bare bixbyite Y2O3(111), recoil ejection of O from the surface, O atom 1.36 Å below the topmost atom, with 4 O-Y bonds to the surface, recoil along the outward surface normal, 1.94 nm² cell, 0 K | r2SCAN molecular dynamics (remark: not checked against measurements; from the kinematics of one elastic head-on hit from behind, so not a sputtering threshold) | minimum He ion energy needed to transfer the threshold recoil energy: 16.7 eV | minimum Ne ion energy needed to transfer the threshold recoil energy: 10.8 eV | minimum Ar ion energy needed to transfer the threshold recoil energy: 13.1 eV | minimum Kr ion energy needed to transfer the threshold recoil energy: 19.9 eV | minimum Xe ion energy needed to transfer the threshold recoil energy: 27.6 eV | critical electron-beam energy for recoil ejection: 72.8 keV
Pd diffusion along the coincidence-site-lattice interface between Cu(111) and Ru(0001), 13:12 surface unit cells, twist angle 16.1°, in-plane strain in Ru of -2.7% and -2.7% | PBEsol (remark: the same calculation in r2SCAN missed its lab check; an idealized interface) | substitutional palladium energy relative to the most stable palladium state there: 0.00 eV | E(Pd_Cu + V_Cu pair) − E(most stable Pd state there): 0.92 eV
reaction Hf(NH2)CpCl2* → Hf(NH2)CpCl* + Cl* on Hf/N-terminated HfN(100) | harmonic transition-state theory on optB88-vdW//rev-vdW-DF2 (remark: the same calculation in rev-vdW-DF2 missed its lab check on barriers; a lower minimum than the products' lies just after the saddle) | log10 of the reverse reaction rate per site in s⁻¹ at unit coverages and 300 °C: 9.6
amorphous multicomponent oxide with In, Ga and Zn cations in a mole ratio of 1:3:6, Zn atom (bonded to 4 O; 2.34 Å from the defect) at an O vacancy holding one H (charge -1; as H on metal; the missing O was bonded to 1 In, 1 Ga and 2 Zn; nearest metals Zn at 1.5 Å, Ga at 1.7 Å, Zn at 2.0 Å, In at 2.6 Å and Ga at 3.5 Å) | LAK on r2SCAN geometries (remark: such values missed their lab check; a learned potential made the glass; metals trap two of the electrons, and in HSE06 such forms are almost never as stable as charge +1) | nuclear quadrupole coupling constant C_Q of ⁶⁷Zn: -22.2 MHz
amorphous In-Ga oxide (In:Ga = 1:5), O atom (bonded to 1 In and 2 Ga at 1.83 to 2.09 Å), defect-free, quenched sample 6 | LAK on r2SCAN geometries (remark: such values missed their lab check; a learned potential made the glass) | C_Q (e²qQ/h) of ¹⁷O: 4.86 MHz
interface-adjacent In vacancy in the Al$_{2}$O$_{3}$/In$_{0.5}$Ga$_{0.5}$As(001) heterostructure with a cation-terminated In$_{0.5}$Ga$_{0.5}$As surface, 9.3 Å into the In0.5Ga0.5As from interface 2, the lower cation-terminated (001) face of In0.5Ga0.5As against Al2O3, at a site bonded to 4 As | HSE06 (remark: one site in one model; a metastable level; this method missed its lab check) | vertical charge transition level above the In$_{0.5}$Ga$_{0.5}$As VBM (charge -1 → -2): 0.55 eV | Franck-Condon shift in the final state of the -1 → -2 charge transition: 0.20 eV | vertical charge transition level above the In$_{0.5}$Ga$_{0.5}$As VBM (charge -2 → -1): 0.17 eV | Franck-Condon shift in the final state of the -2 → -1 charge transition: 0.19 eV | ΔQ between the relaxed geometries of charge states -1 and -2: 4.1 amu^½ Å
rhodium interstitial in amorphous GeO$_{2}$, Fermi energy at midgap | PBEsol on r2SCAN geometries (remark: not checked against measurements; a learned potential made the glass; this method may prefer other sites) | lowest-energy charge state: 1 e
H-covered Si(001)-2×1, band of the wag of BH2 bonded to two Si (mixed with the antisymmetric Si-B stretch of BH2 bonded to two Si; one mode per cell) at the reacting site after the step BH3(g) + H* → BH2* + H2(g) (at a surface Si atom), 2.4 nm² cell | r2SCAN+rVV10 (remark: other bonds also changed, which the equation doesn't show; the product may have lower forms) | band composition (share of the assigned motion): 48 %
a-SiO$_{2}$ with 4.1 surface OH sites per nm², band of the C-C stretch of CH3 bonded to C (mixed with the rock of CH3 bonded to C; one mode per cell) at the reacting site before the step O-H* + O-Ru(EtCp)* → (O)2Ru* + EtCpH (earlier: Ru(EtCp)(dmpd) binds at O-H and loses dmpd as Hdmpd; dmpd = 2,4-dimethylpentadienyl), slab model with a cell area of 1.5 nm² | rev-vdW-DF2 (remark: one small patch, and a learned potential made the glass) | mean bond length ⟨r⟩ of the stretching bonds: 1.530 Å
reaction TiCpCl3* → TiCpCl2* + Cl* on Si-terminated C54-TiSi2(111) precovered with 7.3 CH3 per nm², periodic surface cell of 1.36 square nanometres | rev-vdW-DF2 (remark: this method missed its lab check on clean surfaces' barriers; the barrier may be too high, as the path starts above the reactants' lowest state; the surface itself rearranges; counts from the reactant's rearranged layer; the top may be too high, as its layer is in a higher form than the reactant's; may include a further rebuilding of the surface; it binds differently on the clean surface) | ΔE$_{TS}$ relative to the clean surface (gas-phase reference for both): 0.75 eV
gas-phase dissociative electron attachment e⁻ + Ti(NHMe)(NMe2)3 → Ti(NMe2)3 + NHMe⁻ | r2SCAN-D4//ωB97X-D3(BJ) (remark: not checked against measurements) | thermochemical reaction threshold ΔE(0 K): 3.28 eV
reaction Ru(acac)2(CO)2* → Ru(CH3C(O)CC(CH3)O)(acac)(CO)2* + H* on Al-terminated RuAl(100) precovered with 1.9 CH3CH(CH2)CH3 per nm², 1.61 nm² cell, acac: acetylacetonate | rev-vdW-DF2 (remark: this method missed its lab check on clean surfaces' barriers) | activation energy from the adsorbed reactant: 1.05 eV | ΔE$_{TS}$ relative to the clean surface (gas-phase reference for both): -0.11 eV
β-Si$_{3}$N$_{4}$(0001) with surface densities of 6.0 nm⁻² for NH$_{2}$ and 6.0 nm⁻² for NH, band of the N-H stretch of hydrogen-bonded NH2 bonded to Hf and Si (one mode per cell) at the reacting site before the step N-HfCl(NH2)2* + NH3 → N-Hf(NH2)3* + HCl (earlier: HfCl4 binds at N-H and loses Cl as HCl, then NH3 replaces the grafted group's Cl with NH2, releasing HCl (twice)), slab model with a cell area of 1.5 nm² | r2SCAN+rVV10 (remark: such values missed their lab check in r2SCAN+rVV10) | harmonic frequency: 3172 cm-1 | harmonic frequency of the deuterated isotopologue (D replacing H): 2307 cm-1
amorphous Ga2O3, O atom (bonded to 3 Ga; 3.40 Å from the defect) at an O vacancy holding two H (charge +2; as one H on metal and a hydroxyl; the missing O was bonded to 3 Ga; nearest metals Ga at 1.9 Å, Ga at 2.3 Å, Ga at 2.5 Å, Ga at 2.7 Å and Ga at 2.9 Å) | r²SCAN (remark: not checked against measurements; a learned potential made the glass; without the cell's charged background, about 0.2 eV higher per unit of positive charge; with the core hole its sign may differ) | initial-state O 1s core-level binding energy shift relative to the O average in the defect-free film: -0.02 eV | initial-state ΔBE(O 1s) vs. the same atom without the defect: 0.26 eV
the gas-phase ion-pair formation e⁻ + GaCl2(NiPr2) → GaCl2⁻ + NiPr2⁺ (rearranged) + e⁻ | PBE0-D3(BJ)//ωB97X-D3(BJ) (remark: not checked against measurements) | thermochemical reaction threshold ΔE(0 K): 4.66 eV
freestanding graphene, one impact of a neutral 25 eV Cl atom, normal incidence, impact parameters 1.10 Å and 1.11 Å to two topmost C atoms, T = 0 K, at maximum force on the projectile | r2SCAN+rVV10 on r2SCAN geometries (remark: not checked against measurements; one trajectory, not a mean) | relative potential energy (reference: substrate at rest, projectile far from the surface): 13.61 eV
one sulfur atom on suspended defect-free monolayer 1H-MoS$_{2}$ | r2SCAN+rVV10 (remark: r2SCAN+rVV10 missed the one such barrier measured; bonds of the sheet break open; the guest pulls one of the sheet's atoms from its place; changing places with one of the sheet's atoms may be far easier) | energy of the membrane-crossing transition state relative to the separated atom and sheet: 3.58 eV
monoclinic zirconia (space group P2$_{1}$/c), O$_\text{i}$, net spin moment: 0 μB for charge +2, 1 μB for charge +1 | r²SCAN (remark: one charge is never the lowest (negative U); the host also self-traps holes; such energies were too low in their lab check) | E$_{abs}$ for hole photoemission to the valence band from q = +2 (vertical): 3.47 eV
hydroxylated wurtzite ZnO(0001) (5.6 bridging OH/nm²), N atom (bonded to 2 C and Hf; one of 2 alike) of intact adsorbed HfCp(NMe2)3, coverage = 0.92/nm2 | r2SCAN ΔSCF on r2SCAN+rVV10 geometries (remark: its lab check passed, but had no case like this; the slab has an unscreened polarization field; partly dissociated, with a bond stretched by over 18%; the slab's own field lowers the top's lines by roughly 0.2 eV against the substrate's; a bond of the surface opens) | N 1s BE (vs. E$_{vac}$ of the adsorbate-free surface, one-point calibration to experiment): 399.89 eV
ordered Hf$_{0.5}$Zr$_{0.5}$O$_{2}$ (space group Pc), Sc$_\text{Hf}$, polar orthorhombic phase, Hf and Zr in alternate (001) planes, charge 0, spin 1/2, about C1 symmetry, nucleus: Sc with 7 O at 2.11 to 2.32 Å, part of the defect, 2.16 Å from the atom with the most spin | DD-PBE0 on HSE06 geometries (remark: not checked against measurements; a lower, rearranged state exists) | e²qQ/h of ⁴⁵Sc: 9.02 MHz
Pd2Si (space group P-62m), Ag migration by the vacancy mechanism, on Pd's site, paired with a vacancy of Pd | RPBE on r2SCAN geometries (remark: not checked against measurements; activation energies built on it missed their lab check) | activation energy for migration in three dimensions: 1.10 eV | highest saddle-point energy for solute jumps, relative to the most stable solute–vacancy pair: 0.28 eV
cubic InP (indium phosphide) (space group F-43m), As_In substitutional defect at a 90° Shockley partial with In core, Burgers vector 1/6⟨112⟩, line along ⟨110⟩, glide plane (111), core structure: glide set, with the double-period reconstruction, one defect per 16.7 Å of line | dielectric-dependent r2SCAN hybrid on r2SCAN geometries (remark: the same calculation in r2SCAN missed its lab check in Si; includes the potential of a charged line, which depends on the cell) | binding energy to the dislocation, positive if they attract, Fermi level 64% of the way up the gap, charge +2 at the core and +1 in the bulk: 1.85 eV
amorphous In-Ga-O with In:Ga = 2:1, In atom (bonded to 7 O; 3.54 Å from the defect) at interstitial H (charge -1; as H on metal; nearest metals In at 2.0 Å, In at 2.0 Å, Ga at 3.0 Å, Ga at 3.2 Å and In at 3.5 Å) | r²SCAN (remark: not checked against measurements; a learned potential made the glass; usually not the lowest form at this charge; includes a lasting rearrangement of the glass; without the cell's charged background, about 0.2 eV higher per unit of positive charge; with the core hole its sign may differ) | initial-state In 1s core-level binding energy shift relative to the In average in the defect-free film: -0.05 eV | initial-state ΔBE(In 1s) vs. the same atom without the defect: 0.02 eV
gaseous GaH2(NHMe), name: dihydrido(methylamido)gallium | binary-encounter-Bethe (BEB) theory on G0W0 levels//ωB97X-D3(BJ) (remark: not checked against measurements) | total electron ionization cross section at 70 eV: 9.65 Å² | total electron ionization cross section at 100 eV: 9.43 Å² | total electron ionization cross section at 200 eV: 7.68 Å² | total electron ionization cross section at 500 eV: 4.74 Å² | total electron ionization cross section at 1000 eV: 2.98 Å²